polar orthorhombic hafnia (Pca2$_{1}$, no. 29), lutetium-for-hafnium substitution, spin magnetic moments of 2 and 1 μB in charge states +1 and 0, respectively; HSE06 (remark: the same atoms are lower as another defect; from an extrapolated curve; such values missed their lab check); relaxation energy (charge +1, from the geometry of charge 0): 0.95 eV; Huang Rhys factor (charge +1, from the geometry of charge 0): 30